Computed values

When a sheet of Sn2S2SeTe is calculated with DFT-PBE (remark: doubtful: the cells may differ in a second way, such as a distortion that only some of them made, so their differences needn't come from the stated change), the formation energy is -0.2 eV/atom.
When tetragonal SnZrBa2O6 (space group P4/mmm) is calculated with DFT-PBE (remark: doubtful: it includes the strain energy of another functional's geometry), the formation energy is -2.7 eV/atom.
We ran DFT (r2SCAN) on hexagonal ReTiSe4 (space group P-6m2) (remark: doubtful: it includes the strain energy of another functional's geometry) and found that its formation energy is -0.7 eV/atom.
When tetragonal YScLa2O6 (space group P4/mmm) is calculated with DFT (LDA), the formation energy is -3.5 eV/atom.
We ran DFT-PBEsol on orthorhombic Zr3HfS8 (space group Cmmm) and found that its formation energy is -1.3 eV/atom.
When hexagonal Ag5Sr (space group P6/mmm) is calculated with AM05, the formation energy is -0.2 eV/atom.
When CsKTe (space group F-43m) is calculated with r2SCAN+D4, the formation energy is -1.2 eV/atom.
When trigonal Hg6SSe3Te2 (space group P3m1) is calculated with DFT-PBEsol, the formation energy is -0.2 eV/atom.